Simulation summary

| Crystal | Space group | Case | Theory | Remark | Result |
|---|---|---|---|---|---|
| Ba1 Pd1 Si3 | I4mm, tetragonal | r2SCAN structure | r2SCAN with spin–orbit coupling + Boltzmann transport with a constant mean free path | the same calculation in r2SCAN missed its lab check | ordinary weak-field Hall coefficient at 295 K (negative if electron-like) (field along a) 0.217 ×10⁻¹⁰ m³/C; ordinary weak-field Hall coefficient at 295 K (negative if electron-like) (field along c) 0.843 ×10⁻¹⁰ m³/C; ordinary weak-field Hall coefficient at 295 K (negative if electron-like) (averaged over directions) 0.425 ×10⁻¹⁰ m³/C |
| In1 Pd1 Sr1 | Pnma, orthorhombic | r2SCAN structure, axes b < a < c | r2SCAN with spin–orbit coupling + Boltzmann transport with a constant mean free path | the same calculation in r2SCAN missed its lab check; so anisotropic that a polycrystal's value can lie far from the mean | ordinary weak-field Hall coefficient at 295 K (negative if electron-like) (field along a) 3.20 ×10⁻¹⁰ m³/C; ordinary weak-field Hall coefficient at 295 K (negative if electron-like) (field along b) -4.43 ×10⁻¹⁰ m³/C; ordinary weak-field Hall coefficient at 295 K (negative if electron-like) (field along c) 3.12 ×10⁻¹⁰ m³/C; ordinary weak-field Hall coefficient at 295 K (negative if electron-like) (averaged over directions) 0.630 ×10⁻¹⁰ m³/C |
| S1 Sn3 Zr5 | P63/mcm, hexagonal | r2SCAN structure | r2SCAN with spin–orbit coupling + Boltzmann transport with a constant relaxation time | the same calculation in r2SCAN missed its lab check on Hall coefficients for a constant mean free path; a component's sign depends on the scattering that is assumed; so anisotropic that a polycrystal's value can lie far from the mean | ordinary weak-field Hall coefficient at 295 K (negative if electron-like) (field along a) 7.75 ×10⁻¹⁰ m³/C; ordinary weak-field Hall coefficient at 295 K (negative if electron-like) (field along c) 1.90 ×10⁻¹⁰ m³/C; ordinary weak-field Hall coefficient at 295 K (negative if electron-like) (averaged over directions) 5.80 ×10⁻¹⁰ m³/C |
| CaPt5 | P6/mmm | r2SCAN structure | HSE06 + Boltzmann transport with a constant relaxation time | the same calculation in r2SCAN missed its lab check on Hall coefficients for a constant mean free path; the mean Hall coefficient's sign depends on the scattering that is assumed | ordinary weak-field Hall coefficient at 295 K (negative if electron-like) (field along a) 0.237 ×10⁻¹⁰ m³/C; ordinary weak-field Hall coefficient at 295 K (negative if electron-like) (field along c) 1.16 ×10⁻¹⁰ m³/C; ordinary weak-field Hall coefficient at 295 K (negative if electron-like) (averaged over directions) 0.543 ×10⁻¹⁰ m³/C |
| Ge6 Ru7 Sc4 | Im-3m, cubic | r2SCAN structure | HSE06 + Boltzmann transport with a constant relaxation time | the same calculation in r2SCAN missed its lab check on Hall coefficients for a constant mean free path; the mean Hall coefficient's sign depends on the scattering that is assumed | ordinary weak-field Hall coefficient at 295 K (negative if electron-like) -4.79 ×10⁻¹⁰ m³/C |
| pyrite-type PdSb2 | - | r2SCAN structure | r2SCAN with spin–orbit coupling + Boltzmann transport with a constant mean free path | the same calculation in r2SCAN missed its lab check | ordinary weak-field Hall coefficient at 295 K (negative if electron-like) 10.3 ×10⁻¹⁰ m³/C |
| Ba1 Pd1 Sn3 | I4mm, tetragonal | r2SCAN structure | HSE06 + Boltzmann transport with a constant relaxation time | the same calculation in r2SCAN missed its lab check on Hall coefficients for a constant mean free path; a component's sign depends on the scattering that is assumed | ordinary weak-field Hall coefficient at 295 K (negative if electron-like) (field along a) 2.83 ×10⁻¹⁰ m³/C; ordinary weak-field Hall coefficient at 295 K (negative if electron-like) (field along c) 5.76 ×10⁻¹⁰ m³/C; ordinary weak-field Hall coefficient at 295 K (negative if electron-like) (averaged over directions) 3.81 ×10⁻¹⁰ m³/C |
| In3 Lu5 | P63/mcm, hexagonal | r2SCAN structure | r2SCAN with spin–orbit coupling + Boltzmann transport with a constant mean free path | the same calculation in r2SCAN missed its lab check; a lower, magnetic state may exist; a component's sign depends on the scattering that is assumed | ordinary weak-field Hall coefficient at 295 K (negative if electron-like) (field along a) 3.82 ×10⁻¹⁰ m³/C; ordinary weak-field Hall coefficient at 295 K (negative if electron-like) (field along c) -3.03 ×10⁻¹⁰ m³/C; ordinary weak-field Hall coefficient at 295 K (negative if electron-like) (averaged over directions) 1.54 ×10⁻¹⁰ m³/C |